Calculated properties

* KYCrO3 (Imm2): DFT-PBEsol (remark: not the ground state) unit-cell parameter a 3.392 Å, unit-cell edge length b 3.813 Å, c-axis lattice parameter 12.21 Å, density ρ 4.797 g/cm^3, average nearest-neighbor distance 2.066 Å